r2SCAN, from the Fermi surface gives Au₃Ag₂Cu (space group P4/mmm) a mean plasma frequency of 8.35 eV.

r2SCAN, from the Fermi surface gives Zr₅N₄ (space group I4/m) a mean plasma frequency of 3.99 eV.

r2SCAN, from the Fermi surface predicts that L21 Zn₂AuAg has a mean plasma frequency of 9.28 eV.

r2SCAN, from the Fermi surface gives ZrYN₂ (space group R3̄m) a mean plasma frequency of 6.08 eV.

r2SCAN+rVV10, from the Fermi surface gives SnAg₄ (space group I4/m) a mean plasma frequency of 6.74 eV.

r2SCAN, from the Fermi surface gives Mg₂Y (space group Fd3̄m) a mean plasma frequency of 3.77 eV.

r2SCAN+rVV10, from the Fermi surface gives Bi₄BaK₃O₁₂ (space group Im3̄m) a mean plasma frequency of 3.16 eV.

r2SCAN, from the Fermi surface gives Sr21La6O26 (space group I4/mmm) a mean plasma frequency of 2.34 eV.

r2SCAN+rVV10, from the Fermi surface gives HfSc₂MgDy₆S₁₄ (space group Pm) a mean plasma frequency of 1.87 eV.

r2SCAN+rVV10, from the Fermi surface predicts that Sc₃Se₂S₂ (space group C2/m) has a mean plasma frequency of 3.16 eV.

r2SCAN+rVV10, from the Fermi surface gives Bi₂Sb (space group Pmma) a mean plasma frequency of 5.95 eV.

r2SCAN, from the Fermi surface predicts that InBiBaRbO₆ (space group F4̄3m) has a mean plasma frequency of 1.28 eV.

r2SCAN, from the Fermi surface predicts that B2 RuV has a mean plasma frequency of 6.72 eV.

r2SCAN, from the Fermi surface predicts that W₄GeSi₇ (space group P4mm) has a mean plasma frequency of 2.69 eV.

r2SCAN+rVV10, from the Fermi surface gives Bi₂In (space group P3̄m1) a mean plasma frequency of 8.28 eV.

r2SCAN, from the Fermi surface predicts that Ca3ReN3 (space group Cmcm) has a mean plasma frequency of 1.60 eV.